With DFT-r2SCAN, we obtain for HfCuSi2 [P4/nmm, tetragonal] an average volume per atom of 15 Å^3/atom. Calculations on MgZn2N2 [P-3m1, trigonal] with a fit to the RPA's screening (on r2SCAN's bands) yield a range-separation parameter of 1.40 Å⁻¹.